Simulation summary

Calculations on VMoIrCu (space group Pmmm) with r2SCAN+SOC yield a density of states N(E) averaged over approximately EF ± 0.2 eV of 0.603 states/eV per atom and a mean carrier speed at the Fermi energy of 4.379 10⁵ m/s. With BEEF-vdW, we obtain for Pt₃Ta₅ (space group Cmmm, orthorhombic) a density of states N(E) averaged over approximately EF ± 0.2 eV of 0.803 states/eV per atom. Calculations on Ru₂GeSb (space group Pmc2₁, orthorhombic) with HSE yield a density of states N(E) averaged over approximately EF ± 0.2 eV of 0.187 states/eV per atom. Calculations on ZrTi₃C₄ (space group P-6m2, hexagonal) with rVV10 yield a density of states N(E) averaged over approximately EF ± 0.2 eV of 0.152 states/eV per atom. Calculations on NiTa₃ (space group P4/mmm, tetragonal) with OFR2 yield a density of states N(E) averaged over approximately EF ± 0.2 eV of 1.001 states/eV per atom and a mean carrier speed at the Fermi energy of 3.728 10⁵ m/s. With SOGGA11, we obtain for In₃Sb₂ (space group P-3m1, trigonal) a density of states N(E) averaged over approximately EF ± 0.2 eV of 0.360 states/eV per atom. With HSE, we obtain for ScInC (space group R-3m) (on the lattice of ScInO) a density of states N(E) averaged over approximately EF ± 0.2 eV of 0.393 states/eV per atom. With HSE, we obtain for Cu₃AuPd₂ (space group P4/mmm, tetragonal) a density of states N(E) averaged over approximately EF ± 0.2 eV of 0.186 states/eV per atom. With TPSS, we obtain for CrB-type calcium monosilicide (-2% uniaxial strain along [100]) a density of states N(E) averaged over approximately EF ± 0.2 eV of 0.468 states/eV per atom, a mean carrier speed at the Fermi energy of 3.932 10⁵ m/s, a strain energy of 2.717 meV atom⁻¹ and a uniaxial stress (tension positive) of -1.703 GPa. Calculations on Ag₄Ru (space group R-3m, rhombohedral) (on the lattice of RuPt4) with PBEsol+SOC yield a density of states N(E) averaged over approximately EF ± 0.2 eV of 0.676 states/eV per atom and a largest single-atom μ_orb (magnitude) of 0.002 μ_B. With AM05, we obtain for AgVZr (space group P4/nmm, tetragonal) (at 2.5 GPa) a density of states N(E) averaged over approximately EF ± 0.2 eV of 0.793 states/eV per atom. Calculations on AuMnTiHf (space group P4mm, tetragonal) with HSE03 yield a density of states N(E) averaged over approximately EF ± 0.2 eV of 0.632 states/eV per atom and a mean carrier speed at the Fermi energy of 3.615 10⁵ m/s.